Simulation summary

* Cd6ZnHg3Se2Te8 in C2: r2SCAN hole eff. mass (directional harmonic avg.) 0.129 m0, mixing energy relative to Cd3Hg2SeTe4 and Cd3Zn2SeTe4 in the I-4m2 structure -0.018 meV/atom